MnCoRuSb (space group F-43m, #216) by r²SCAN + SOC => manganese orbital moment m_orb for S ∥ a 0.022 Bohr magnetons, cobalt orbital moment m_orb for S ∥ a 0.041 Bohr magnetons, ruthenium orbital moment m_orb for S ∥ a -0.045 Bohr magnetons